First-principles data

Q: What does one-shot HSE06 on r2SCAN+rVV10 orbitals and geometries give for a self-supporting (110)-cut sheet of orthorhombic HfO2 (polar space group Pmn2_1, No. 31) made up of 5 layers of cations (indexed on a 3.4 × 5.1 × 3.8 Å cell, bare) (remark: not checked against measurements; the k-mesh can miss a band edge)?
A: The ionisation energy (mean of both faces) is 7.61 eV, the EA (average of both surfaces) is 2.34 eV and the theoretical band gap (counting any surface states) is 5.27 eV.